DFT results

| compound | symmetry | functional | volume per atom [A^3/atom] |
|---|---|---|---|
| RbAcS<sub>2</sub> | R-3m | HSE | 33.0 |